First-principles data

Crystal  Symmetry  Case  Method  Remark  Formation energy [eV]
GaAl6BN8  F-43m  neutral Ga interstitial, 32-atom cell, from the pure elements  rSCAN  doubtful: it includes the strain energy of another functional's geometry  5.08
Sb6Se4Te5  No. 2  neutral Se vacancy defect (6-fold site), relative to the pure elements, supercell of 30 atoms  r2SCAN+D3(BJ)  -  1.70
TiMo3S4Se4  No. 156  neutral Se vacancy defect (site 1 of 4), relative to the pure elements, supercell of 36 atoms  PET-OMat-S (machine-learned potential)  doubtful: it includes the strain energy of another functional's geometry  2.73
CdHgZn2S4  No. 82  neutral Cd vacancy defect, relative to the pure elements, supercell of 32 atoms  PET-OMat-S+D3(BJ) (machine-learned potential)  -  3.70
AuCu4In  No. 216  neutral Au antisite on the In site, relative to the pure elements, supercell of 24 atoms  DFT-r2SCAN  -  0.36
CaLaPt4  F-43m  neutral Pt vacancy, 24-atom cell, from the pure elements  DFT-r2SCAN  -  2.53
AuAgCuIn  No. 156  neutral Ag vacancy defect, relative to the pure elements, supercell of 36 atoms  BEEF-vdW  doubtful: it includes the strain energy of another functional's geometry  0.48
Hf3ZrNb2N6  No. 187  neutral Hf antisite on the Zr site, relative to the pure elements, supercell of 48 atoms  DFT-HSE06  doubtful: it includes the strain energy of another functional's geometry  0.21
ZrTi3N  No. 221  neutral Zr antisite on the Ti site, relative to the pure elements, supercell of 40 atoms  r2SCAN+D3(BJ)  -  0.21
Hf4CuGaC2  P-6m2  neutral Ga-on-Hf antisite (site 2 of 2), 32-atom cell, from the pure elements  DFT-HSE06  doubtful: it includes the strain energy of another functional's geometry  2.02
Ti5Ga2N3  No. 166  neutral Ti vacancy defect (site 3 of 3), relative to the pure elements, supercell of 40 atoms  DFT-PBEsol  -  3.29
Nb8RhCo2Sb4  No. 121  neutral Co vacancy defect, relative to the pure elements, supercell of 30 atoms  DFT-HSE06  doubtful: it includes the strain energy of another functional's geometry  1.92
Mg2ZrTiN4  No. 10  neutral Zr vacancy defect, relative to the pure elements, supercell of 48 atoms  r2SCAN+D3(BJ)  -  11.39
HgZnSe2  No. 1  neutral Se vacancy defect (site 3 of 4), relative to the pure elements, supercell of 32 atoms  DFT-HSE06  doubtful: it includes the strain energy of another functional's geometry  1.91
ScCoNiGa  F-43m  neutral Co-on-Sc antisite, 32-atom cell, from the pure elements  DFT-HSE06  doubtful: it includes the strain energy of another functional's geometry  0.80
Zr4SnC2Sb  No. 187  neutral Zr vacancy defect (site 2 of 2), relative to the pure elements, supercell of 32 atoms  DFT-HSE06  doubtful: it includes the strain energy of another functional's geometry  4.75
Y8Bi3SbTe4  No. 166  neutral Te vacancy defect (site 1 of 2), relative to the pure elements, supercell of 32 atoms  DFT-PBEsol  -  3.75
Ti2N2O  P1  neutral O vacancy (site 1 of 3), 30-atom cell, from the pure elements  DFT-PBEsol  doubtful: it relaxed to a cell whose proportions differ from the given one's by over 8%  4.16
CdZn2SSe2  No. 119  neutral Se vacancy defect, relative to the pure elements, supercell of 30 atoms  DFT-PBEsol  -  2.51
InAlPAs  P-4m2  neutral As-on-P antisite, 32-atom cell, from the pure elements  DFT-PBEsol  -  0.15
La2ZrO5  Cmcm  neutral Li interstitial, 32-atom cell, from the pure elements  SevenNet-0+D3(BJ) (machine-learned potential)  -  -0.89
Hf4Se7Te  No. 156  neutral Se vacancy defect (site 7 of 7), relative to the pure elements, supercell of 36 atoms  optB88-vdW  doubtful: it includes the strain energy of another functional's geometry  3.89
Ba2Pt3CuGe4  No. 115  neutral Ge antisite on the Pt site (5-fold site), relative to the pure elements, supercell of 30 atoms  DFT (LDA)  doubtful: it includes the strain energy of another functional's geometry  0.53
Zr2Ti3NbN6  No. 6  neutral Ti vacancy defect (site 3 of 3), relative to the pure elements, supercell of 24 atoms  DFT-r2SCAN  -  3.38
In4Ga3As4Sb3  No. 8  neutral As self-interstitial, relative to the pure elements, supercell of 42 atoms  PET-MAD-S 1.6+D3(BJ) (machine-learned potential)  doubtful: the cell, or its vacuum, may be too small for this result  2.48
Ti4CuGaN2  No. 187  neutral Cu self-interstitial, relative to the pure elements, supercell of 32 atoms  DFT-r2SCAN  -  -0.23
Y3Zn4Al7  P-1  neutral Zn vacancy (9-fold site), 28-atom cell, from the pure elements  DFT-r2SCAN  -  1.25
Sr2AgBi  Fm-3m  neutral Sr vacancy, 32-atom cell, from the pure elements  DFT (LDA)  doubtful: it includes the strain energy of another functional's geometry  2.86
Ta7Mo  No. 10  neutral Ta antisite on the Mo site, Ta-rich environment, 32 atoms per supercell  PET-MAD-S 1.6 (machine-learned potential)  -  -0.16
Pb4SnS4Se  No. 12  neutral H at an interstitial site, relative to the pure elements, supercell of 30 atoms  DFT-r2SCAN  -  1.55
Ti8PdSi2Sb4  No. 5  neutral Si self-interstitial, relative to the pure elements, supercell of 30 atoms  DFT-HSE06  doubtful: it includes the strain energy of another functional's geometry  1.16
Zr2AgAl2  No. 127  neutral Ag antisite on the Zr site, relative to the pure elements, supercell of 40 atoms  DFT-r2SCAN  -  1.81